DFT results

C9H14F5PSe (P-1) was studied in r2SCAN+rVV10, where its nearest neighbours (C–H) equals 1.09 Å, its nearest neighbours (C–C) equals 1.34 Å, its nearest neighbours (C–F) equals 1.34 Å, its nearest neighbours (C–P) equals 1.84 Å and its nearest neighbours (P–Se) equals 2.10 Å.

CsLiCdO2 (C2/m) was studied in r²SCAN, where its nearest neighbours (Li–O) equals 1.97 Å, its nearest neighbours (Cd–O) equals 2.18 Å and its nearest neighbours (Cs–O) equals 2.99 Å.